crystal & system & theory & remark & energy of the transition state with respect to the separated reactants [eV] \\
\hline
amorphous SiO$_2$ with 4.1 OH/nm² & reaction O-H* + Al(iBu)3 → O-Al(iBu)2* + isobutane (Al(iBu)3 = triisobutylaluminium), 1.45 nm² cell & HSE06-D3(BJ)//r²SCAN+rVV10 & r2SCAN+rVV10 missed its lab check on barriers; one patch of a glass that a learned potential made; the reference surface relaxed to a lower form; the slab has a lower form & -1.10 \\